Calculated properties

Formula  Symmetry  Case  Method  Result
LiInF4  Pbcn  (010) surface, 17.6 Å film  GGA-PBEsol  average nearest-neighbor distance 1.973 angstrom; film thickness measured between the outermost atomic centers 16.38 angstrom; shortest interatomic distance 1.883 angstrom
RuRe (11-20)  R-3m, No. 166  8.1 Å film  GGA-PBEsol  average nearest-neighbor distance 2.544 angstrom; film thickness measured between the outermost atomic centers 6.477 angstrom; shortest interatomic distance 2.500 angstrom
LaPd2Sb2  P4/nmm  (100) surface, 4.6 Å film  r²SCAN  average nearest-neighbor distance 2.736 angstrom; film thickness measured between the outermost atomic centers 3.100 angstrom; shortest interatomic distance 2.687 angstrom
iron palladium (10-10)  R-3m, No. 166  6.3 Å film  GGA-PBE  average nearest-neighbor distance 2.528 angstrom; film thickness measured between the outermost atomic centers 5.099 angstrom; shortest interatomic distance 2.402 angstrom
WMo2S6  Cm  sheet, 2 layers  PBE+D3(BJ)  average nearest-neighbor distance 2.403 angstrom; separation of the outermost nuclei along the surface normal 9.176 angstrom; average interlayer spacing 6.037 angstrom
NiTaSi (110)  F-43m, No. 216  6.0 Å film  GGA-PBEsol  average nearest-neighbor distance 2.369 angstrom; film thickness measured between the outermost atomic centers 4.132 angstrom; shortest interatomic distance 2.314 angstrom
Cd2SeTe (11-20)  P3m1, No. 156  6.7 Å film  GGA-PBEsol  average nearest-neighbor distance 2.635 angstrom; film thickness measured between the outermost atomic centers 4.994 angstrom; shortest interatomic distance 2.564 angstrom
Ni2Si  Pnma  (001) surface, 10.5 Å film  GGA-PBEsol  average nearest-neighbor distance 2.288 angstrom; film thickness measured between the outermost atomic centers 9.376 angstrom; shortest interatomic distance 2.181 angstrom
1T-rhodium ditelluride (10-10)  -  6.8 Å film  GGA-PBEsol  average nearest-neighbor distance 2.588 angstrom; film thickness measured between the outermost atomic centers 5.202 angstrom; shortest interatomic distance 2.571 angstrom
VTaN2 (100)  Imm2, No. 44  8.6 Å film  GGA-PBE  average nearest-neighbor distance 2.070 angstrom; film thickness measured between the outermost atomic centers 7.108 angstrom; shortest interatomic distance 1.968 angstrom
anatase HfO2  I41/amd  (001) surface, 5.2 Å film  GGA-PBEsol  average nearest-neighbor distance 2.042 angstrom; film thickness measured between the outermost atomic centers 3.621 angstrom; shortest interatomic distance 2.032 angstrom
GaBAs2 (11-20)  R3m, No. 160  7.4 Å film  GGA-PBEsol  average nearest-neighbor distance 2.149 angstrom; film thickness measured between the outermost atomic centers 6.584 angstrom; shortest interatomic distance 2.040 angstrom
Cu2Co (110)  C2/m, No. 12  9.4 Å film  GGA-PBEsol  average nearest-neighbor distance 2.387 angstrom; film thickness measured between the outermost atomic centers 8.456 angstrom; shortest interatomic distance 2.248 angstrom
Ru  Fm-3m  (111) surface, 10.9 Å film  GGA-PBEsol  average nearest-neighbor distance 2.600 angstrom; film thickness measured between the outermost atomic centers 8.556 angstrom; shortest interatomic distance 2.585 angstrom
CoAl  R-3m  (10-10) surface, 4.7 Å film  GGA-PBE  average nearest-neighbor distance 2.386 angstrom; film thickness measured between the outermost atomic centers 3.905 angstrom; shortest interatomic distance 2.357 angstrom
ZnMgO2 (100)  Ama2, No. 40  8.2 Å film  GGA-PBE  average nearest-neighbor distance 1.936 angstrom; film thickness measured between the outermost atomic centers 6.632 angstrom; shortest interatomic distance 1.900 angstrom
SnMo3 (0001)  P63/mmc, No. 194  9.3 Å film  GGA-PBEsol  average nearest-neighbor distance 2.663 angstrom; film thickness measured between the outermost atomic centers 7.613 angstrom; shortest interatomic distance 2.533 angstrom
lead monoxide  Pmn21, No. 31  nanosheet, 3 layers  PBE+D3(BJ)  average nearest-neighbor distance 2.246 angstrom; separation of the outermost nuclei along the surface normal 14.75 angstrom; average interlayer spacing 5.991 angstrom
Al2InBP4 (11-20)  P3m1, No. 156  7.5 Å film  r²SCAN  average nearest-neighbor distance 2.205 angstrom; film thickness measured between the outermost atomic centers 6.761 angstrom; shortest interatomic distance 1.892 angstrom
Co2CaAs2 (100)  I4/mmm, No. 139  6.0 Å film  GGA-PBE  average nearest-neighbor distance 2.412 angstrom; film thickness measured between the outermost atomic centers 4.433 angstrom; shortest interatomic distance 2.203 angstrom
GaInN2  -  (11-20)-oriented film, about 8 Å thick (on the ordered crystal's own axes), with Al for the outermost In  GGA-PBEsol  average nearest-neighbor distance 1.914 angstrom; separation of the outermost nuclei along the surface normal 6.752 angstrom; separation between a replacement atom and the closest atom in the rest of the thin film 1.801 angstrom
Fe2LaP2  -  (101)-oriented film, about 7 Å thick (on the ordered crystal's own axes), with N for the outermost P  GGA-PBEsol  average nearest-neighbor distance 2.070 angstrom; separation of the outermost nuclei along the surface normal 5.074 angstrom; separation between a replacement atom and the closest atom in the rest of the thin film 1.823 angstrom
AsSbSe2Te  R3m, No. 160  nanosheet, 3 layers  PBE+D3(BJ)  average nearest-neighbor distance 2.778 angstrom; separation of the outermost nuclei along the surface normal 25.65 angstrom; average interlayer spacing 9.363 angstrom
α-cristobalite SiO2  P41212  (001) surface, 5.2 Å film  LDA  average nearest-neighbor distance 1.573 angstrom; film thickness measured between the outermost atomic centers 3.814 angstrom; shortest interatomic distance 1.524 angstrom